First-principles data

When the selenium–hydrogen complex (Se_S–H_i) in 2H-MoS2 in P63/mmc, hexagonal (2H polytype, at the measured lattice, charge -1, Cs symmetry) is calculated with GGA-PBEsol, the d(H–S) at the defect is 1.503 angstrom.